DFT results

Calculations on the (11-20) face of W4C3 (#166) (7.5 Å thick film) with HSE06 (remark: doubtful: it includes the strain energy of another functional's geometry) yield a specific surface energy of 2.58 J m-2. With PET-OMAD-S (machine-learned potential), we obtain for the (101) surface of CaV2Ga4 (I4/mmm) (12.1 Å film) a specific surface energy of 1.48 J m-2. With HSE06, we obtain for the (10-10) face of Bi3TiBa (#194) (13.0 Å thick film) (remark: doubtful: it includes the strain energy of another functional's geometry) a specific surface energy of 0.26 J m-2. With r²SCAN, we obtain for the (10-10) surface of Ti2CuAl3 (P63/mmc) (8.9 Å film) a specific surface energy of 1.83 J m-2. With GGA-PBEsol, we obtain for the (100) face of ReLaK2N4 (#82) (9.1 Å thick film) a specific surface energy of 0.50 J m-2. Calculations on the (100) face of Al5Ag4 (#139) (8.6 Å thick film) with LDA (remark: doubtful: it includes the strain energy of another functional's geometry) yield a specific surface energy of 1.07 J m-2. With HSE06, we obtain for the (0001) face of Cu2Ni (#164) (6.1 Å thick film) (remark: doubtful: it includes the strain energy of another functional's geometry) a specific surface energy of 1.33 J m-2. With GGA-PBEsol, we obtain for the (11-20) face of Al3Cu2Ta3 (#156) (4.4 Å thick film) a specific surface energy of 1.78 J m-2.